First-principles data

## AlCu2 (#65)
DFT (r2SCAN) results
DOS near E_F (about ±0.2 eV): 0.236 states/eV per atom

## Hf2BC (#38)
DFT (r2SCAN) results
DOS near E_F (about ±0.2 eV): 0.277 states/eV per atom
mean Fermi speed: 5.938 10⁵ m/s

## ZnGaLa (#12)
r2SCAN+D4+SOC results
DOS near E_F (about ±0.2 eV): 0.392 states/eV per atom

## Ta4Al (I4/m)
optB88-vdW results
DOS near E_F (about ±0.2 eV): 0.909 states/eV per atom

## Zn6AgPt (#187)
hybrid DFT (HSE06) results
DOS near E_F (about ±0.2 eV): 0.234 states/eV per atom

## Hf2ZnN (R-3m), +2.4% biaxial strain in the (0001) plane, other dimensions held
optB86b-vdW results
DOS near E_F (about ±0.2 eV): 0.397 states/eV per atom
E_strained − E_unstrained: 18.65 meV per atom
mean in-plane stress (negative in compression): 7.838 GPa

## Pt8Hf (#139)
DFT (r2SCAN) results
DOS near E_F (about ±0.2 eV): 0.880 states/eV per atom

## Ga3InPSb3 (#156), [1-100] axis strained by -3%, remaining dimensions unchanged
DFT-PBEsol results
DOS near E_F (about ±0.2 eV): 0.098 states/eV per atom
E_strained − E_unstrained: 7.093 meV per atom
applied uniaxial stress (σ > 0 for tension): -2.771 GPa

## InLa2Si (#225)
N12-SX results
DOS near E_F (about ±0.2 eV): 0.615 states/eV per atom
mean Fermi speed: 5.390 10⁵ m/s

## TaCu3 (Fm-3m)
DFT (r2SCAN) results
DOS near E_F (about ±0.2 eV): 0.347 states/eV per atom
mean Fermi speed: 4.740 10⁵ m/s
Drude plasma energy ħω_p averaged over directions: 4.133 eV
(ρλ)_avg over directions: 15.09 10⁻¹⁶ Ω m²

## Sc2RuPd (Fm-3m)
HSE12 results
DOS near E_F (about ±0.2 eV): 0.227 states/eV per atom
mean Fermi speed: 6.292 10⁵ m/s

## AuIn3Sb4 (#121), cell parameters taken from In3GaSb4
SCAN results
DOS near E_F (about ±0.2 eV): 0.562 states/eV per atom

## Sc3S4 (I4/mmm), -1.6% biaxial strain in the (100) plane
DFT-PBEsol results
DOS near E_F (about ±0.2 eV): 0.252 states/eV per atom
E_strained − E_unstrained: 7.487 meV per atom
mean in-plane stress (negative in compression): -4.141 GPa

## ZnIrLaY (#216)
DFT-PBEsol results
DOS near E_F (about ±0.2 eV): 0.553 states/eV per atom
mean Fermi speed: 5.513 10⁵ m/s
Voigt–Reuss–Hill shear modulus: 27.28 GPa
E_Hill: 74.46 GPa
elastic stiffness c11: 131.4 GPa
elastic stiffness c12: 71.80 GPa

## SrLaAu2P2 (P-3m1), -3.6% uniaxial strain along [11-20], other dimensions held
DFT-PBEsol results
DOS near E_F (about ±0.2 eV): 0.368 states/eV per atom
E_strained − E_unstrained: 17.02 meV per atom
applied uniaxial stress (σ > 0 for tension): -7.132 GPa

## SnCu4In (#216)
TPSS results
DOS near E_F (about ±0.2 eV): 0.236 states/eV per atom